crystal	symmetry	theory	spectral width of the hyperbolic regime [eV]	average interband ε₂ between 800 and 2500 nm
CrCoRh2	Pmmm	DFT-r2SCAN	0.00	71
RhNb$_{2}$Ti$_{3}$	Cmmm, no. 65	DFT-r2SCAN	0.00	56